DFT results

crystal  space group  case  method  remark  calculated band-gap energy [eV]
YbOCl  C2/m  -  HSE06+D3(BJ)  4f levels left out  6.03
Rh2AgSn4  R-3m  -  hybrid DFT (HSE06)  -  0.00
Cd2OSe  Cmc21  (100) surface, 5.6 Å film  r2SCAN+D3(BJ)-ATM  -  1.16
Fe2 Ni5 Pt2  -  thin (100)-oriented layer, film thickness ~12 Å, plane indexed on the ordered lattice, Co replacing the outermost Ni atoms  DFT (LDA)  -  0.00
Ag2 Cu1 Mg1  Fm$\bar{3}$m, No. 225  (110) surface plane, thickness t = 4.4 Å  HSE12s  -  0.00
La2 O5 Pb1  Pbam, No. 55  -  evGW0@r2SCAN  -  1.95
Ti5Co7  P-3m1  (10-10) surface, 8.2 Å film  DFT (r2SCAN)  doubtful  0.00
Ga2Se2S3  Cm  -  hybrid DFT (HSE06)  -  2.90